trigonal InGaSSe (#156), (0001)-plane biaxial strain: +2.4%; MACE-MPA-0+D3(BJ) (machine-learned potential) (remark: without LO-TO splitting); highest optical phonon frequency at Γ: 283 cm⁻¹
monoclinic MgCd₂Zn₃O₆ (#8), (100)-plane biaxial strain: +1.2%; HSE06@PBE; calculated smallest valence-to-conduction band gap at the same k-point: 2.114 eV